Simulation summary

PBE+D4 gives the (11-20) surface plane of LiAgF<sub>2</sub> (P6<sub>3</sub>/mmc) (thickness t = 7.3 Å) an electron affinity of 4.4 eV.
DFT-r2SCAN predicts that ordered Hf<sub>0.25</sub>Zr<sub>0.5</sub>Ti<sub>0.25</sub>O<sub>2</sub> (C222) (remark: doubtful) has a hole mass (harmonic mean over directions) of 2.862 m_e.
DFT-PBEsol gives tungsten incorporated on the titanium sublattice in Ti<sub>2</sub>AlN (P6<sub>3</sub>/mmc) (1 out of 16) a substitution energy of 1.9 eV.
AM05 predicts that In<sub>2</sub>NAs (P3m1) has a density of states within about 0.2 eV of the Fermi level of 0.200 states/eV per atom.
RPBE gives the (110) surface plane of RuCoAl<sub>2</sub> (P4/mmm) (thickness t = 8.2 Å) a work function of 4.6 eV.
DFT (LDA) predicts that the (11-20) surface plane of PbSiGe<sub>2</sub> (P3m1) (thickness t = 4.2 Å) has an ionization energy of 5.0 eV.
PBE0@PBE gives the (010) surface plane of InI (Cmcm) (thickness t = 18.7 Å) a calculated smallest direct gap of 2.373 eV.
DFT-PBE predicts that the (110) surface plane of ordered In<sub>0.5</sub>Ga<sub>0.5</sub>N (I-42d) (thickness t = 6.8 Å) has a surface energy of 1.4 J/m².